- 1T-SnSe2, free-standing 2D crystal, 4 layers: MS2 electron affinity (EA) 5.17 eV; vs experiment: SnSe2 (P-3m1): electron affinity = 5.18 eV (n-type)
- half-Heusler PtMgSb, Va_{Pt}[0], 24-atom cell: PBE average outward relaxation of the first-neighbor shell around the defect -0.028 Å, maximum host-atom displacement 0.070 Å
- AlCo8NbTa2 (C2/m): PBE density of states N(E) averaged over approximately E_F ± 0.4 eV 0.716 states/eV per atom, ΔE_mix vs. C2/m Ta3Co8Al and C2/m Nb3Co8Al 0.206 meV per atom
- F6KNaTi (F-43m, no. 216), rubidium incorporated on the potassium sublattice, 1/4 substitution: PET-OMat-S (machine-learned potential) energy of substitution 0.01 eV